First-principles data

[DFT (PBEsol)] α-cristobalite SiO2(101) surface with 4.9 single silanol groups per nm², band of the Si-O stretch of OH bonded to Hf and Si (one mode per cell) at the reacting site after the step O-HfCl3* + tBuOH → O-HfCl2(OtBu)* + HCl (earlier: HfCl4 binds at O-H and loses Cl as HCl), supercell cross-section 1.6 nm² (remark: not checked against measurements; the product may have lower forms; rough, from few k-points): in-plane IR intensity per cell (x + y) = 200 km/mol